DFT results

crystal	symmetry	theory	result	experiment
triple perovskite Ba3LiO9Os2	-	r2SCAN	m(Os) 0.63 Bohr magnetons	-
digallium tritelluride (Ga2Te3)	#12	r2SCAN+rVV10	electron mass parallel to the b-axis 0.11 m0; electron mass parallel to the c-axis 0.28 m0; electron effective mass perpendicular to the bc plane 4.2 m0	Ga2Te3 (α, cubic, F-43m): electron mass = 0.39 m_e
InNi6Sc12	#204	r2SCAN	V/N 19 Å³/atom	-
LiNa2PaS4	#10	r2SCAN	energy above the convex hull 23 meV/atom; cohesive energy 4.41 eV/atom; mass per unit volume 3.94 g/cm^3; formation energy per atom including spin-orbit coupling -1.682 eV/atom	-
Li3Ho2ErSe6	C2/m	r2SCAN shifted to the HSE06 gap	refractive index at 589 nm normal to the ab plane 2.53; n (E ∥ b, λ = 589 nm) 2.68; index of refraction for a-polarized light (589 nm) 2.68	-
NdSmGeI2	P3m1	r2SCAN+rVV10 shifted to the HSE06 gap	refractive index extrapolated to infinite wavelength 3.62; electronic contribution to the dielectric constant 13.1; refractive index at 589 nm 2.35; optical anisotropy Δn in the long-wavelength limit 1.082; birefringence (λ = 589 nm) 1.314; direct absorption onset at α = 1 μm⁻¹ 0.72 eV	-
CaCrP2O7	P-1	r2SCAN+U shifted to the HSE06 gap	589 nm refractive index for polarization 22° off the c-axis 1.65; n (λ = 589 nm, E at 11° to a) 1.67; n(589 nm) at 10° from the b axis 1.68	-
P3Pd2Sr	#14	r2SCAN	d_NN(P–P) 2.21 Å; minimum Pd–P interatomic distance 2.30 Å; minimum Sr–P interatomic distance 3.00 Å	-